DFT results

r2SCAN-D4//ωB97X-D3(BJ) run on electron-impact ion-pair formation from gas-phase ReOF₄ giving ReOF₃⁺ and F⁻ (remark: not checked against measurements) finished: thermochemical reaction threshold ΔE(0 K) = 11.12 eV
r2SCAN-D4//ωB97X-D3(BJ) run on the gas-phase ion-pair formation e⁻ + BeMe → Be⁺ + CH3⁻ + e⁻ (remark: not checked against measurements) finished: thermochemical reaction threshold ΔE(0 K) = 11.30 eV
CCSD(T)//ωB97X-D3(BJ) run on dipolar dissociation (DD) channel e⁻ + PtO(OH) → [OH]⁻ + [PtO]⁺ + e⁻ (gas phase) (remark: not checked against measurements; some of this molecule's thresholds have a large triples correction; spin-contaminated) finished: thermochemical reaction threshold ΔE(0 K) = 11.62 eV
B2GP-PLYP-D3(BJ)//ωB97X-D3(BJ) run on electron-impact cracking of Pt(CO)₃(PH₃) gas to Pt(CO)₃⁺ + PH₃ + 2e⁻ (remark: not checked against measurements) finished: thermochemical reaction threshold ΔE(0 K) = 9.49 eV
ωB97M-V//ωB97X-D3(BJ) run on gas-phase EI fragmentation of InH₃(C₂H₄) giving [InH₃]⁺ (a loose complex of fragments) + C₂H₄ + 2e⁻ (remark: not checked against measurements) finished: thermochemical reaction threshold ΔE(0 K) = 9.98 eV
ωB97M-V//ωB97X-D3(BJ) run on the gas-phase dissociative ionization e⁻ + SiCl2(C2H4) → SiCl2 + C2H4⁺ + 2 e⁻ (remark: not checked against measurements) finished: thermochemical reaction threshold ΔE(0 K) = 11.12 eV
PBE0-D3(BJ)//ωB97X-D3(BJ) run on the gas-phase dissociative ionization e⁻ + InClBr → InCl + Br⁺ + 2 e⁻ (remark: not checked against measurements) finished: thermochemical reaction threshold ΔE(0 K) = 13.23 eV
ωB97M-V//ωB97X-D3(BJ) run on dissociative attachment process e + TeHCl → H + TeCl⁻ in the gas phase (remark: not checked against measurements) finished: thermochemical reaction threshold ΔE(0 K) = 0.24 eV
ωB97M-V//ωB97X-D3(BJ) run on gas-phase electron-impact dissociative ionization Al(allyl) + e⁻ → Al⁺ + allyl + 2e⁻ (remark: not checked against measurements) finished: thermochemical reaction threshold ΔE(0 K) = 8.41 eV
ωB97M-V//ωB97X-D3(BJ) run on reaction IrF₃(NH₂)(g) + e⁻ → IrF₂(NH₂)⁺(g) + F(g) + 2e⁻ (remark: not checked against measurements) finished: thermochemical reaction threshold ΔE(0 K) = 12.61 eV
r2SCAN-D4//ωB97X-D3(BJ) run on gas-phase ion-pair formation e⁻ + Zn(OH)(acac) → Zn(OH)⁺ + acac⁻ + e⁻, acac: acetylacetonato (remark: not checked against measurements) finished: thermochemical reaction threshold ΔE(0 K) = 10.16 eV
CCSD(T)//ωB97X-D3(BJ) run on electron ionization of gaseous CF₃COOH with neutral loss of CF₃ to leave HOCO⁺ and 2 free electrons, parent molecule: trifluoroacetic acid finished: thermochemical reaction threshold ΔE(0 K) = 11.90 eV
PBE0-D3(BJ)//ωB97X-D3(BJ) run on gas-phase dipolar dissociation e⁻ + B(CF₃) → B⁺ + CF₃⁻ + e⁻ (remark: not checked against measurements) finished: thermochemical reaction threshold ΔE(0 K) = 10.34 eV
B2GP-PLYP-D3(BJ)//ωB97X-D3(BJ) run on gas-phase dissociative electron attachment e⁻ + GaCl2(OSiMe3) → GaCl(OSiMe3)⁻ + Cl (remark: not checked against measurements) finished: thermochemical reaction threshold ΔE(0 K) = 1.37 eV
CCSD(T)//ωB97X-D3(BJ) run on gas-phase negative ion formation via e⁻ + TaOF₃ → TaOF₂ + F⁻ (remark: not checked against measurements) finished: thermochemical reaction threshold ΔE(0 K) = 3.18 eV
ωB97M-V//ωB97X-D3(BJ) run on gas-phase dissociative ionization e⁻ + AlCl2(OMe) → AlCl(OMe)⁺ + Cl + 2 e⁻ (remark: not checked against measurements) finished: thermochemical reaction threshold ΔE(0 K) = 12.32 eV
ωB97M-V//ωB97X-D3(BJ) run on gas-phase dissociative ionization e⁻ + AlMe2(StBu) → AlMe(StBu) + CH3⁺ + 2 e⁻ (remark: not checked against measurements) finished: thermochemical reaction threshold ΔE(0 K) = 13.32 eV
B2GP-PLYP-D3(BJ)//ωB97X-D3(BJ) run on gas-phase negative ion formation via e⁻ + MgCl(NCO) → Mg(NCO) + Cl⁻ (remark: not checked against measurements) finished: thermochemical reaction threshold ΔE(0 K) = 1.17 eV
r2SCAN-D4//ωB97X-D3(BJ) run on gas-phase dissociative ionization e⁻ + Htfac → CH3C(O)CHCCF3 + OH⁺ + 2 e⁻, parent molecule: trifluoroacetylacetone (enol) finished: thermochemical reaction threshold ΔE(0 K) = 18.03 eV
PBE0-D3(BJ)//ωB97X-D3(BJ) run on dipolar dissociation (DD) channel e⁻ + TaO(OH)₂ → [OH]⁻ + [TaO(OH)]⁺ + e⁻ (gas phase) (remark: not checked against measurements) finished: thermochemical reaction threshold ΔE(0 K) = 11.42 eV
ωB97M-V//ωB97X-D3(BJ) run on gas-phase reaction e + SiOF → SiO + F⁺ + 2e (remark: not checked against measurements) finished: thermochemical reaction threshold ΔE(0 K) = 20.91 eV
r2SCAN-D4//ωB97X-D3(BJ) run on dipolar dissociation (DD) channel e⁻ + SiOF(OH) → [OH]⁻ + [SiOF]⁺ + e⁻ (gas phase) (remark: not checked against measurements) finished: thermochemical reaction threshold ΔE(0 K) = 13.72 eV
r2SCAN-D4//ωB97X-D3(BJ) run on dissociative attachment process e + AlF(NH₂)₂ → F + Al(NH₂)₂⁻ in the gas phase (remark: not checked against measurements) finished: thermochemical reaction threshold ΔE(0 K) = 5.86 eV
ωB97M-V//ωB97X-D3(BJ) run on gas-phase dissociative ionization e⁻ + GeMe2(OMe) → GeMe2⁺ + OCH3 + 2 e⁻ (remark: not checked against measurements) finished: thermochemical reaction threshold ΔE(0 K) = 10.40 eV